NaCl-type thallium iodide; HSE; calculated band gap 2.6 eV; vs measured: TlI (Cmcm): band gap = 2.79 eV